First-principles data

[r2SCAN+rVV10] Hf24.4Zr3.8Lu3.4Al2.7O65.6 glass (remark: a learned potential made the glass): mass density = 8.485 g cm⁻³, elastic modulus (E) = 139 GPa, average coordination number of the cations = 6.15, mean bond length = 2.100 Å, formation energy per atom (E_form) = -3.69 eV/atom
[r2SCAN+rVV10] In30.3Sn5.8Si2.3O61.6 glass (remark: a learned potential made the glass): mass density = 6.573 g cm⁻³, elastic modulus (E) = 104 GPa, average coordination number of the cations = 5.54, mean bond length = 2.119 Å, formation energy per atom (E_form) = -1.85 eV/atom
[r2SCAN+rVV10] amorphous Hf79Al12Si9 oxide (remark: a learned potential made the glass): mass density = 8.300 g cm⁻³, elastic modulus (E) = 147 GPa, average coordination number of the cations = 5.97, mean bond length = 2.054 Å, formation energy per atom (E_form) = -3.59 eV/atom
[r2SCAN with HSE06's shift] Zn17.4Sn15In8.1O59.5 glass (remark: a learned potential made the glass): real part of the refractive index at 633 nm = 2.099
[r²SCAN] Hf15Al7.9La6.8Zr6.1O64.2 glass (remark: a learned potential made the glass): dielectric constant κ (static) = 19.7
[r²SCAN] amorphous Sn44Si29In27 oxide (remark: a learned potential made the glass): dielectric constant κ (static) = 11.2
[a learned potential] SiSbSe glass (atomic ratio Si:Sb:Se = 12:23:65): mass density = 4.422 g cm⁻³, atomic density (N) = 32.20 atoms/nm³
[r2SCAN with HSE06's shift] SiC:H glass (20 at.% Si, 40 at.% C and 40 at.% H, density 2.053 g/cm³) (remark: a learned potential made the glass; this method failed a lab check: refractive index): real part of the refractive index at 633 nm = 2.206